Computed values

| Compound | Symmetry | System | experimental value | Functional | Remark | Electron affinity [eV] |
|---|---|---|---|---|---|---|
| monoclinic Mo2Se3Te | Cm, No. 8 | freestanding sheet, 1L nanosheet | - | HSE06@PBE | doubtful | 3.14 |
| β-Si3N4 | - | (0001)-oriented surface, 7.3 Å thin film | Si3N4 (amorphous): electron affinity 2 eV | PBEsol+D3(BJ) | - | 3.89 |
| 4H-SiC | - | (10-10)-oriented surface, 10.7 Å thick hydrogen-passivated film | - | GGA-PBE | - | 2.34 |
| Bi2BrI5 | - | sheet | - | GGA-PBEsol | doubtful | 4.01 |
| InS | P63/mmc | sheet, 3 layers | - | PBE+D3(BJ) | - | 4.77 |
| monoclinic NaScSi2O6 | C2/c, No. 15 | (001)-oriented surface, 5.1 Å thin film | - | GGA-PBEsol | - | 3.14 |
| AlBN2 | Cm | (010) surface, 4.0 Å film | - | HSE06@PBE | - | 3.21 |
| orthorhombic Sb2Se3 | Pnma, No. 62 | freestanding sheet, 2-layer | Sb2Se3 (Pnma): electron affinity 4.15 eV | SCAN | - | 4.25 |
| AuBr | - | sheet | - | HSE | - | 2.86 |
| SiGe | Cm | (010) surface, 7.9 Å film, hydrogen-capped | - | PBE0@PBE | - | 2.82 |
| InGa5Se3Te2S | - | sheet | - | revPBE | doubtful | 3.64 |
| orthorhombic BGaAlP3 | Imm2, No. 44 | (010)-oriented surface, 7.2 Å thin film | - | r²SCAN | - | 4.80 |
| rhombohedral perovskite LaAlO3 | - | (11-20)-oriented surface, 5.4 Å thin film | - | r²SCAN | - | 1.77 |
| monoclinic Ga8Se5S3 | Cm, No. 8 | freestanding sheet, 2-layer | - | HSE06@PBE | doubtful | 3.65 |
| InGaAlN3 | Cm | (010) surface, 6.5 Å film | - | HSE06@PBE | - | 3.99 |
| GaAl2P3 | Imm2 | (010) surface, 11.6 Å film | - | r²SCAN | - | 4.28 |